Calculated properties

formula	case	theory	remark	result
the reaction Mo(NH3)P* → MoP* + NH3* on Mo/N-terminated β-Mo2N(001)	-	rev-vdW-DF2	-	d_TS(Mo-N), breaking bond 2.67 Å; imaginary frequency of the transition state (magnitude, rigid slab) 149 cm⁻¹; net atomic Bader charges summed over the adsorbate in the transition state -0.28 e; ZPE(TS) − ZPE(reactant state) -0.04 eV
reaction MoCp(CO)2(NO)* → MoCp(CO)2* + NO* on Mo(321) precovered with 6.6 CO per nm²	1.67 nm² surface supercell	rev-vdW-DF2	the saddle has no imaginary mode on a rigid slab; the layer rearranges into a higher form than its reference, and a lower one may exist	d_TS(Mo-N), breaking bond 3.19 Å; net atomic Bader charges summed over the adsorbate in the transition state -3.48 e; ZPE(TS) − ZPE(reactant state) -0.04 eV
the reaction Mo(N(CH3)2)3* → Mo(N(CH3)2)2* + N(CH3)2* on Si-terminated Mo5Si3(110)	-	rev-vdW-DF2	-	d_TS(Mo-N), breaking bond 2.68 Å; imaginary frequency of the transition state (magnitude, rigid slab) 24 cm⁻¹; net atomic Bader charges summed over the adsorbate in the transition state -0.55 e; ZPE(TS) − ZPE(reactant state) 0.03 eV